Computed values

compound; symmetry; system; theory; result
VB; Fm3̄m; (110) surface plane, 10.6 Å thin film; DFT (PBE); "nearest-neighbor distance averaged over all atoms 2.107 Å; film thickness (nucleus to nucleus) 9.183 Å; shortest interatomic contact 2.034 Å"
TaTiS2Se2; C2/m; sheet, 2 layers; PBE+D3(BJ); "nearest-neighbor distance averaged over all atoms 2.480 Å; vertical height h between the lowest and highest atoms 9.206 Å; average interlayer spacing 5.913 Å"
ZrPtGe₂; Pmn2₁; (010) surface plane, 12.5 Å thin film; DFT (PBE); "nearest-neighbor distance averaged over all atoms 2.623 Å; film thickness (nucleus to nucleus) 11.13 Å; shortest interatomic contact 2.534 Å"
β′-CuZn; -; (110) surface plane, 14.7 Å thin film; DFT (PBE); "nearest-neighbor distance averaged over all atoms 2.555 Å; film thickness (nucleus to nucleus) 12.85 Å; shortest interatomic contact 2.539 Å"